Q: What does DFT-LDA give for silver incorporated on the nickel sublattice in Al4CuNi2Co (R-3m) (site fraction 1/8)?
A: The density of states within about 0.4 eV of the Fermi energy is 0.385 states/eV per atom.

Task: estimate the GGA-PBEsol result for BiIn2Sr (Pmmn).
Answer: volume 30.6 Å3/atom

Q: What does HSE give for SnSc2As (R-3m)?
A: The density of states within about 0.4 eV of the Fermi energy is 0.291 states/eV per atom.

Q: What does r²SCAN give for the (10-10) surface of BaV2CoO8 (P-3) (13.4 Å film)?
A: The mean distance to the closest neighbouring atom is 1.799 angstrom, the film thickness measured between the outermost atomic centers is 12.45 angstrom and the shortest interatomic distance is 1.619 angstrom.

Q: What does r²SCAN give for Ca2SrBa3 (P4/mmm)?
A: The ΔHf is 0.03 eV per atom.

Task: estimate the r²SCAN result for the (100) surface plane of KBH4 (potassium borohydride) (P4_2/nmc) (7.0 Å thick film).
Answer: ionisation energy 6.63 eV

Task: estimate the rVV10 result for a sheet of Cu2SnBr6 (R-3) (4 layers).
Answer: work function φ 6.03 eV

Q: What does r²SCAN give for the (110) surface plane of CoMn3 (Fm-3m) (6.0 Å thick film)?
A: The mean distance to the closest neighbouring atom is 2.522 angstrom, the film thickness measured between the outermost atomic centers is 4.918 angstrom and the shortest interatomic distance is 2.505 angstrom.

Q: What does WC give for the (010) surface plane of SnPb2MgSe4 (C2/m) (4.2 Å thick film)?
A: The ionisation energy is 4.92 eV.

Q: What does HSE give for ZrCrCN (R3m) (remark: not the ground state)?
A: The density of states within about 0.2 eV of the Fermi energy is 0.132 states/eV per atom, the spin polarisation near the Fermi level is 43.24 % and the maximum site-projected spin moment is 2.561 Bohr magnetons.

Q: What does DFT-LDA give for a neutral selenium self-interstitial in Cr5KSe8 (C2/m) (28-atom simulation cell)?
A: The theoretical E_LUMO − E_HOMO is 0.000 eV.

Task: estimate the r²SCAN result for a neutral vacancy on the oxygen sublattice (5-fold site) in Bi3Ca5O12 (P-62m) (40-atom simulation cell).
Answer: maximum change in position of a host atom 0.606 angstrom

Task: estimate the r²SCAN result for the (110) surface plane of GaMoO3 (C2/c) (13.4 Å thick film) (remark: not the ground state).
Answer: mean distance to the closest neighbouring atom 1.867 angstrom, film thickness measured between the outermost atomic centers 12.61 angstrom and shortest interatomic distance 1.786 angstrom

Task: estimate the r2SCAN+rVV10 result for the (010) surface plane of Al4AuPdY2 (Amm2) (6.5 Å thick film).
Answer: surface energy σ 1.73 J m-2

Task: estimate the GGA-PBEsol result for the (100) surface plane of GaNiV4 (Cmmm) (9.8 Å thick film).
Answer: density of states within about 0.2 eV of the Fermi energy 1.042 states/eV per atom

Task: estimate the r²SCAN result for the (100) surface plane of Ga4Y (Imma) (8.8 Å thick film).
Answer: mean distance to the closest neighbouring atom 2.719 angstrom, film thickness measured between the outermost atomic centers 7.171 angstrom and shortest interatomic distance 2.559 angstrom

Q: What does HSE give for the (100) surface plane of Ga2Au2Y (P4/nmm) (8.5 Å thick film)?
A: The theoretical band-gap energy is 0.00 eV.

Task: estimate the GGA-PBEsol result for Ti substituting for Al in 2H-CuAlO2 (P63/mmc) (1 in 18).
Answer: total spin moment ms of the cell 1 Bohr magnetons and maximum site-projected spin moment 0.620 Bohr magnetons

Q: What does r²SCAN give for neutral helium at an interstitial site in Cd2YbSb2 (P-3m1) (30-atom simulation cell)?
A: The maximum change in position of a host atom is 0.042 angstrom.

Task: estimate the GGA-PBEsol result for WMn3O6 (R-3) (remark: not the ground state).
Answer: theoretical largest energy gap near the Fermi level 0.303 eV and theoretical E_LUMO − E_HOMO 0.303 eV

Q: What does HSE give for Zn3CdSe2Te2 (Pmm2)?
A: The theoretical largest energy gap near the Fermi level is 1.661 eV and the theoretical E_LUMO − E_HOMO is 1.661 eV.

Q: What does HSE give for the (10-10) surface plane of Al3PdTa2 (P6_3/mmc) (4.5 Å thick film) (remark: doubtful: it includes the strain energy of another functional's geometry)?
A: The surface energy σ is 2.34 J m-2.

Task: estimate the r²SCAN result for the (100) surface plane of InAg2BaSe4 (I-42m) (7.2 Å thick film).
Answer: work function φ 5.91 eV

Q: What does HISS give for the (11-20) surface of CoOsF6 (R-3) (13.0 Å film)?
A: The EA is 6.17 eV.